Calculated properties

Formula, Symmetry, Case, Functional, Remark, Result
Nd3Cu2Ga3, "Cmcm, no. 63", -, DFT (r2SCAN), 4f levels left out, theoretical VBM–CBM gap 0.00 eV
Cd2Ge2As3P, C2, -, DFT (r2SCAN), -, crystallographic density D_x 5.30 g/cm³; formation energy with respect to competing phases 2 meV per atom; cohesive energy 2.89 eV per atom
Sn2Te5, "P1, no. 1", -, r²SCAN+rVV10, -, atomic volume 33.6 Å³ per atom
Cd5OS4, I-4, (120) surface, r²SCAN+rVV10, -, E_surf 0.63 J m⁻²